Q: What does r2SCAN meta-GGA give for La6CoIr2Pd (space group R3)?
A: The Re(ε) at 633 nm is 0.33 and the dielectric loss factor ε″ at 633 nm wavelength is 17.

Q: What does r2SCAN+rVV10 shifted to the HSE06 gap give for NaLi<sub>2</sub>LaBr<sub>6</sub> (space group R3, No. 146)?
A: The long-wavelength refractive index is 1.79, the high-frequency dielectric constant is 3.19, the refractive index at 589 nm is 1.82, the Δn (long-wavelength limit) is 0.012, the Δn(589 nm) is 0.013 and the reciprocal dispersive power is 36.

Q: What does r2SCAN meta-GGA give for YPd2GaSi (space group P4/nmm)?
A: The imaginary part of the dielectric constant due to interband transitions at 3 eV is 5.9 and the imaginary part of the dielectric constant due to interband transitions at 5 eV is 7.4.

Q: What does r2SCAN+rVV10 give for Na3As-type rubidium antimonide?
A: The first-order pressure coefficient of the electronic gap is 79.9 meV/GPa, the theoretical dE_g/d ln V is -0.96 eV, the theoretical direct band gap deformation potential ∂E<sub>g</sub>,dir/∂ln V is -1.35 eV and the bulk modulus is 12.0 GPa.